Relaxed structures from a DFT study of the gas-phase protolysis Ti(CH3)Cl3 + HCOOH → Ti(HCOO)(CH3)Cl2 + HCl

They can include metastable forms and fragments. Learned potentials proposed many of the starting structures.

A free molecule (2 C, 2 Cl, 4 H, 2 O and 1 Ti atoms, singlet), relaxed in ωB97X-D3(BJ):
11
pbc="F F F"
Ti 0.059 -0.801 0.016
C 1.491 0.594 0.313
H 2.415 0.125 0.681
H 1.654 1.117 -0.641
H 1.09 1.291 1.069
Cl 0.649 -2.054 -1.663
Cl 0.413 -1.95 1.849
O -1.886 -0.432 0.498
C -1.981 0.447 -0.42
H -2.942 0.965 -0.594
O -0.962 0.7 -1.109

The reactants' complex (2 C, 3 Cl, 5 H, 2 O and 1 Ti atoms, singlet), relaxed in ωB97X-D3(BJ):
13
pbc="F F F"
Ti -0.743 -0.507 0.784
C -1.343 -0.888 -1.126
H -1.47 0.111 -1.579
H -2.284 -1.449 -1.167
H -0.53 -1.426 -1.635
Cl -0.758 1.669 1.485
Cl -2.673 -1.013 1.687
Cl 0.529 -2.073 1.657
O 1.083 0.058 -0.325
C 2.008 0.858 -0.285
H 2.906 0.722 -0.913
O 2.066 1.926 0.459
H 1.21 2.011 0.959
